DFT results

crystal & space group & system & functional & remark & surface energy γ [J/m²] \\
\hline
ordered Mg$_2$Si$_{0.5}$Ge$_{0.5}$(11$\bar{2}$0) & No. 166 & thickness t = 11.2 Å & r2SCAN+D3(BJ) & - & 1.07 \\
WTiO4 & Cmmm & (100) surface, 10.0 Å film & PET-OMAD-S (machine-learned potential) & - & 1.33 \\
CsMnP(100) & No. 129 & thickness t = 5.7 Å & PBEsol & - & 0.60 \\
HfWN2 & P-6m2 & (11-20) surface, 3.7 Å film & PBE & - & 1.31 \\
β-AgLi(110) & No. 221 & thickness t = 11.2 Å & revPBE & doubtful: it includes the strain energy of another functional's geometry & 0.51 \\
Ir$_2$Si$_2$TaZr(100) & No. 31 & thickness t = 3.9 Å & r2SCAN & - & 2.46 \\
Cl$_3$Cs$_2$Li(110) & No. 63 & thickness t = 12.6 Å & PET-OMAD-S (machine-learned potential) & - & 0.21 \\
fluorite-type nickel disilicide(110) & - & thickness t = 15.2 Å & PBEsol & - & 1.32 \\
hafnium silicate (HfSiO$_4$) & No. 141 & (110) surface, thickness t = 4.7 Å & PBE & doubtful: it includes the strain energy of another functional's geometry & 1.17 \\
ordered MnGa$_{0.5}$Al$_{0.5}$(110) & No. 47 & thickness t = 10.9 Å & PW91 & doubtful: it includes the strain energy of another functional's geometry & 1.51 \\
Ta2O5 & Cmmm & (010) surface, 6.6 Å film & PBE & - & 0.64 \\
AgAl$_5$(100) & No. 12 & thickness t = 14.1 Å & PBE & - & 0.82 \\
lanthanum copper oxyselenide (LaCuOSe) & No. 129 & (100) surface, thickness t = 4.0 Å & r2SCAN+D4 & doubtful: it includes the strain energy of another functional's geometry & 0.86 \\
indium nitride (InN) & - & (11$\bar{2}$0) surface, thickness t = 5.3 Å & PBE+D4 & doubtful: it includes the strain energy of another functional's geometry & 1.65 \\
ordered Ba$_{0.5}$Sr$_{0.5}$ZnOS(010) & No. 38 & thickness t = 5.8 Å & PET-OMat-S (machine-learned potential) & - & 0.65 \\
VCoB2 & I-4m2 & (100) surface, 5.9 Å film & r2SCAN & - & 3.92 \\